First-principles data

Task: estimate the r2SCAN+rVV10 result for NaPuCl5 [C2/c].
Answer: energy above hull 22 meV/atom, cohesive energy 3.76 eV/atom, density 3.88 g/cm³ and formation energy with spin-orbit coupling -2.145 eV/atom

Task: estimate the r2SCAN result for BaCa6 [C2/m].
Answer: bulk modulus 15 GPa

Task: estimate the r2SCAN result for Pu₃O₈ [Cmcm].
Answer: calculated band gap 0.1 eV

Q: What does r2SCAN give for Sc₂Cu₂Sn [P4/mbm]?
A: The absorption of a small sphere in water (400 to 700 nm) is 16 μm²/μm³ and the absorption of a small sphere in water (700 to 1350 nm) is 4.6 μm²/μm³.

Task: estimate the r2SCAN+rVV10 shifted to the HSE06 gap result for Gd2H2Br3Cl [P3m1].
Answer: onset of direct absorption at 1 per μm 4.91 eV, calculated onset above band gap 0.14 eV, onset of direct absorption at 10 per μm 5.27 eV, direct absorption at 589 nm 0.00 per μm and efficiency of an ideal solar cell 0.5 μm thick by direct absorption 0.0 %

Q: What does r2SCAN give for Y2Ag3SnSe6 [C2/m]?
A: The width of hyperbolic range is 0.07 eV and the mean interband ε2 from 800 to 2500 nm is 4.2.

Q: What does r2SCAN+rVV10 give for LaY5Sb6 [C2/m]?
A: The formation energy is -1.4 eV per atom.

Task: estimate the HSE06 result for double perovskite Ca₂NiOsO₆.
Answer: sizes of the largest moments within atomic spheres (Ni) 1.69 μB and sizes of the largest moments within atomic spheres (Os) 0.88 μB

Q: What does r2SCAN+rVV10 give for Y8BTe3Se3 [R-3m]?
A: The electrons per atom (filled shells, Te 5p) is 4.5, the band centre from the Fermi level (filled shells, Te 5p) is -4.12 eV, the electrons per atom (filled shells, Se 4p) is 4.6 and the band centre from the Fermi level (filled shells, Se 4p) is -5.06 eV.

Q: What does r2SCAN give for Y2Ir3Al [R-3m]?
A: The permittivity at 633 nm (ε1) is 2.4 and the permittivity at 633 nm (ε2) is 19.

Task: estimate the r2SCAN result for La₂Zn₄In₃Ga [P4̄m2].
Answer: quadrupole coupling size (Ga) 27.1 MHz and highest NQR line (Ga) 13.6 MHz

Q: What does r2SCAN give for Ni₂AuAl₃ [P4/mmm]?
A: The elastic constant (C11) is 222 GPa, the elastic constant (C12) is 130 GPa, the elastic constant (C13) is 147 GPa, the elastic constant (C33) is 184 GPa, the elastic constant (C44) is 83.9 GPa and the elastic constant (C66) is 98.7 GPa.

Q: What does r2SCAN give for Sr₂Au₃Ga₄Ge [P4̄m2]?
A: The electrons per atom (filled shells, Ge 4s) is 1.5, the band centre from the Fermi level (filled shells, Ge 4s) is -8.25 eV, the electrons per atom (filled shells, Ge 4p) is 2.9 and the band centre from the Fermi level (filled shells, Ge 4p) is -3.47 eV.

Q: What does r2SCAN give for the 155Gd Mössbauer spectrum of Gd₂Co₃Si₅ [Ibam]?
A: The isomer shift against a source in SmPd3 (Gd) is 0.52 mm/s, the quadrupole coupling (Gd) is 1.54 mm/s, the field gradient Vzz (Gd) is 3.51 ×10²¹ V/m² and the field gradient's asymmetry (Gd) is 0.12.

Task: estimate the r2SCAN shifted to the HSE06 gap result for zinc-blende GaP [F-43m].
Answer: direct absorption at 589 nm 0.00 per μm and efficiency of an ideal solar cell 0.5 μm thick by direct absorption 4.8 %

Q: What does r2SCAN give for DyNi3Al9 [R32]?
A: The states at the Fermi level per eV per atom of its element (Dy 5d) is 0.41, the states at the Fermi level per eV per atom of its element (Ni 3d) is 0.15 and the states at the Fermi level per eV per atom of its element (Al 3p) is 0.12.

Q: What does r2SCAN give for SrAgSn₂ [Cmcm]?
A: The interband ε2 (3 eV) is 14 and the interband ε2 (5 eV) is 4.8.

Q: What does r2SCAN give for ZnMnGa₄S₈ [C2]?
A: The mean Bader charge (Zn) is 0.97 e, the mean Bader charge (Mn) is 1.23 e, the mean Bader charge (Ga) is 1.32 e and the mean Bader charge (S) is -0.94 e.

Q: What does r2SCAN give for Rb2(O2)F2 [P21/c]?
A: The quadrupole coupling size (O) is 8.97 MHz, the highest NQR line (O) is 2.69 MHz, the field gradient Vzz (F) is 0.50 ×10²¹ V/m² and the field gradient's asymmetry (F) is 0.24.

Task: estimate the r2SCAN result for Ca₄ScMg₅ [P4/mmm].
Answer: resistivity times mean free path along worst axis 15.9 ×10⁻¹⁶ Ω m² and spin polarisation of current -6 %

Task: estimate the r2SCAN result for Ca3Be6(B3O10)(BO3)2F [P63/m].
Answer: mean Bader charge (Ca) 1.64 e, mean Bader charge (Be) 1.76 e, mean Bader charge (B) 2.43 e, mean Bader charge (O) -1.67 e and mean Bader charge (F) -0.84 e

Q: What does r2SCAN give for ZnBeSe₂ [I4̄2d]?
A: The bulk modulus is 72 GPa.

Q: What does HSE06 give for C5H8N6OS2 [P-1]?
A: The calculated band gap is 3.1 eV.

Q: What does r2SCAN+rVV10 give for AlSbSe₄ [C2/m]?
A: The plasma frequency is 1.85 eV, the rms Fermi velocity is 3.17 ×10⁵ m/s, the resistivity times mean free path is 54.4 ×10⁻¹⁶ Ω m², the lowest plasma frequency is 1.50 eV, the highest plasma frequency is 2.31 eV and the resistivity times mean free path along best axis is 39.6 ×10⁻¹⁶ Ω m².

Q: What does r2SCAN give for AcMg₂TaN₄ [Pmn2₁]?
A: The energy above hull is 6 meV/atom, the cohesive energy is 5.57 eV/atom, the density is 6.90 g/cm³ and the formation energy with spin-orbit coupling is -1.309 eV/atom.

Q: What does r2SCAN give for Ag4HfF10 [I4/m]?
A: The mean Bader basin volume (Ag) is 16.4 Å³, the mean Bader basin volume (Hf) is 9.6 Å³ and the mean Bader basin volume (F) is 12.5 Å³.

Q: What does r2SCAN give for La₂YZrP₄ [P2/m]?
A: The permittivity at 633 nm (ε1) is 10 and the permittivity at 633 nm (ε2) is 9.3.

Q: What does r2SCAN give for Y₅MgZn₆ [Immm]?
A: The interband ε2 (3 eV) is 15 and the interband ε2 (5 eV) is 5.8.

Measurements on (NS2)(AsF6) (C2/m) find a density of 2.66 g/cm³ (monoclinic, single crystal, 293 K, X-ray density, X-ray diffraction).
Q: What does r2SCAN+rVV10 give for (NS₂)(AsF₆) [C2/m]?
A: The energy above hull is 62 meV/atom, the cohesive energy is 3.49 eV/atom and the density is 2.93 g/cm³.

Task: estimate the r2SCAN result for TaNb₂B₂ [P4/mbm].
Answer: states at Fermi level with spin-orbit coupling 0.26 per eV per atom and cohesive energy with spin-orbit coupling 7.25 eV/atom

Q: What does r2SCAN with spin–orbit coupling give for Mn₅Fe₃ [Cmmm]?
A: The magnetic anisotropy constant is 0.38 MJ/m³, the magnetic anisotropy energy is 0.030 meV per magnetic atom, the magnetic anisotropy field is 0.94 T, the magnetic hardness parameter is 0.68, the bound on the energy product is 206 kJ/m³ and the spin magnetisation is 1.02 T.

Task: estimate the r2SCAN result for La₂Ir₃Sb₄ [Pnma].
Answer: states at the Fermi level per eV per atom of its element (La 5d) 0.60, states at the Fermi level per eV per atom of its element (La 4f) 0.13, states at the Fermi level per eV per atom of its element (Ir 5d) 0.57, states at the Fermi level per eV per atom of its element (Sb 5s) 0.040 and states at the Fermi level per eV per atom of its element (Sb 5p) 0.38